Calculated properties

formula	symmetry	case	theory	remark	formation energy from the elements [eV atom⁻¹]
Al3CZr5	P6_3/mcm	-	BEEF-vdW	doubtful: it includes the strain energy of another functional's geometry	-0.53
Ti2Rh2ZnGa	C2/m	-	MACE-MPA-0 (machine-learned potential)	-	-0.65
MnCoHfSi2	I-4m2	-	MACE-MPA-0 (machine-learned potential)	doubtful: it relaxed to a cell whose proportions differ from the given one's by over 8%	-0.64
La3Ag2NiGa2Sn	Ima2	-	r²SCAN	-	-0.52
ordered Rb0.5K2.5As	P3m1	-	GGA-PBEsol	-	-0.31
PuZn2	Fd-3m	-	LDA	-	-0.21
Al3Fe8	R-3m	ferromagnetic	LDA	doubtful: it includes the strain energy of another functional's geometry	-0.18
CuPd3Pt2	P4/mmm	-	WC	doubtful: it includes the strain energy of another functional's geometry	-0.04
MgZnO2	I41/amd	-	SevenNet-l3i5 (machine-learned potential)	-	-2.00
Ba2GaNbO6	Fm-3m	-	HSE06	-	-2.81
Hf2Ir6Sc3Ti	Cmmm	-	GGA-PBEsol	-	-0.95
MnNi2PtW2	P4mm	-	LAK	not the ground state; doubtful: it includes the strain energy of another functional's geometry	0.02